Computed values

Ti2W3O13 (space group #20) was studied in r2SCAN+U, where its formation energy equals -2.5 eV/atom.
CuSc7Zr4N12 (space group #166) was studied in DFT (r2SCAN), where its net magnetization equals 0.0 μB/atom.